DFT results

Formula & Case & Method & Remark & s-orbital spin population in the atom's PAW sphere [electrons] & p-electron spin moment of the atom within its PAW sphere [electrons] \\
\hline
melt-quenched amorphous InGaZnO$_{4}$ (quench rate 3 K/ps) & O atom (neighbours Ga at 1.90 Å (which has 3 O), Zn at 1.97 Å (4 O), In at 2.19 Å (5 O), In at 2.32 Å (5 O); 2.32 Å from the defect) at an O vacancy (charge +1; the missing O was bonded to 1 In, 1 Ga and 2 Zn; nearest metals Ga at 1.6 Å, In at 2.1 Å, Zn at 2.5 Å, Zn at 2.5 Å and Zn at 3.7 Å) & r²SCAN & a learned potential made the glass; this form is never the stable one in HSE06 & 0.008 & 0.052 \\